Simulation summary

Within r²SCAN+rVV10, the band of the O-H stretch of weakly hydrogen-bonded OH bonded to Si (4 modes per cell) at the reacting site before the step O-MoOCl3* + NH3 → O-MoOCl2(NH2)* + HCl (earlier: MoOCl4 binds at O-H and loses Cl as HCl) on α-cristobalite SiO2(101) slab bearing 4.9 single silanols (≡Si-OH) per square nanometer of surface (in-plane cell area of 1.6 nm²) (remark: not checked against measurements) is found to have an integrated IR absorption intensity per cell, polarised along the surface normal of 130 km/mol.